First-principles data

triclinic C16H14IN3S2 (P1), at a pressure of 4.5 GPa by HSE06+D3(BJ) (remark: doubtful) => hole effective mass (harmonic mean over directions) 6.173 m₀